Computed values

crystal	symmetry	case	functional	remark	result
β-Si3N4(0001) with 6.0 NH2 and 6.0 NH per nm²	-	band of the rock of SiH3 bonded to N (mixed with the skeletal bend at Si bonded to four N; the higher in wavenumber of 2 such; one mode per cell) at the reacting site after the step N-H* + SiH3(NiPr2) → N-SiH3* + HNiPr2, 1.5 nm² cell	DFT (PBEsol)	not checked against measurements; the product may have lower forms	infrared intensity per cell for polarization perpendicular to the surface 19 km/mol
Zr(NEtMe)4 adsorbed on hydroxylated α-Al2O3(0001), with 15.3 bridging OH per nm²	-	coverage 0.73 per nm², intact	ωB97M-V//r2SCAN+rVV10	not checked against measurements	adsorption energy, negative when adsorption is favourable -1.41 eV
amorphous SiO2 with 4.1 OH/nm²	-	reaction O-H* + HfCp2Me2 → O-Hf(C5H5)2Me* + CH4 (HfCp2Me2 = bis(cyclopentadienyl)dimethylhafnium) at a full inhibitor layer of trimethoxy(propyl)silane (bound by Si(nPr)(OMe)3 + H* → SiC5H13O2* + CH4O; 2.8 per nm²), less one molecule per cell,, 1.45 nm² cell	HSE06-D3(BJ)//r2SCAN+rVV10	not checked against measurements; one patch of a glass that a learned potential made; the slab has a lower form	ΔETS (vs. separated reactants) 0.15 eV; ΔE‡ (from the adsorbed state) 0.98 eV; TS energy on the inhibited surface relative to that on the uninhibited surface, each at its best site 0.99 eV; E(adsorbed products) − E(separated reactants) -2.16 eV; overall reaction energy, separated reactants to separated products -1.83 eV
rutile GeO2	No. 136	In dopant on a Ge site, charge -1, no free-carrier scattering, 1e20 defects/cm³, averaged over directions	r2SCAN + T-matrix and Boltzmann transport	this method missed its lab check on dopants that give free carriers; the defect's scattering is probably a little low	phonon thermal conductivity at 300 K with defect-induced force-constant changes but no mass difference 45.3 W/m-K